With r²SCAN+rVV10, we obtain for the (010) surface of intermetallic NbCo [Pnma] (7.9 Å film) a work function of 4.63 eV. Calculations on the (100) surface of vanadium hafnium tantalum carbide VHfTaC3 [I4mm] (6.3 Å film) with DFT-HSE06 yield a work function of 4.04 eV. Calculations on a (101) film of VMo4Si3 (about 11 Å thick (on the ordered crystal's own axes), with W for the outermost Mo) with DFT-HSE06 yield a work function of 4.45 eV. Calculations on the (001) surface of intermetallic SrMg2Rh [Cmcm] (12.0 Å film) with DFT-r2SCAN yield a work function of 3.30 eV. With DFT-HSE06, we obtain for the (110) surface of intermetallic VCr2Mn3 [P4/mmm] (9.9 Å film) a work function of 4.82 eV. With DFT-PBEsol, we obtain for a film with its surfaces parallel to the (100) planes of intermetallic CoZnSn (about 10 Å thick (on the ordered crystal's own axes), with Cu for the outermost Co) a work function of 4.54 eV. Calculations on the (010) surface of intermetallic BaZn2Al5 [Immm] (11.0 Å film) with DFT-PBEsol yield a work function of 4.05 eV. Calculations on the (11-20) surface of Rh3Co4 [R3m] (3.9 Å film) with DFT-r2SCAN (remark: doubtful) yield a work function of 4.43 eV. With DFT-PBEsol, we obtain for the (11-20) surface of magnesium lanthanum nickel phosphide MgLaNi2P2 [P-3m1] (7.9 Å film) a work function of 3.74 eV. With r²SCAN+rVV10, we obtain for the (11-20) surface of hafnium vanadium indium carbide HfV3In2C2 [P3m1] (6.1 Å film) a work function of 3.80 eV. Calculations on the (100) surface of intermetallic SrZn2InGa [I4mm] (8.8 Å film) with DFT-HSE06 yield a work function of 3.52 eV. With DFT-PBEsol, we obtain for a (100) film of Zr2Ni2Sb (about 10 Å thick (on the ordered crystal's own axes), with Cu for the outermost Ni) a work function of 3.81 eV. With HSEsol, we obtain for the (010) surface of PtSbSe [Pmn21] (5.2 Å film) (remark: doubtful) a work function of 4.20 eV. Calculations on the (100) surface of Ir5Pt [Cmmm] (3.8 Å film) with HSEsol yield a work function of 6.03 eV. With DFT-PBEsol, we obtain for the (100) surface of marcasite-type nickel diselenide (4.8 Å film) a work function of 4.98 eV. With BEEF-vdW, we obtain for the (11-20) surface of IrCo3Ni [R3m] (3.8 Å film) a work function of 4.73 eV.